Computed values

crystal; space group; case; theory; remark; dipolar hyperfine coupling constant T of ¹⁸⁹Os (A_∥ = A_iso + 2T) [MHz]
α-quartz SiO2; P3_221, trigonal; Os atom occupying a Si lattice site, charge +1, spin 1/2, about C2 symmetry, nucleus: Os with 4 O at 1.80 to 1.83 Å, part of the defect and with the most spin; PBEsol on HSE06 geometries; "transition-metal guests' couplings missed their lab check; the orbital term is left out, and may be large; the isotropic part lacks core polarization"; -73.3